Simulation summary

| Compound | Space group | Case | Method | V/N [A^3/atom] |
|---|---|---|---|---|
| Zr3Nb2WN6 | P3m1 | - | MACE-MPA-0 (machine-learned potential) | 11 |
| ordered Mg0.8Zn0.2O | I4/mmm | P = 9 GPa | rigid-ion Morse (force field) | 9 |
| Mg3Pt6CoNi2 | C2/m | - | DFT (r2SCAN) | 14 |
| Ta2CSn | R-3m | - | vdW-DF2 | 17 |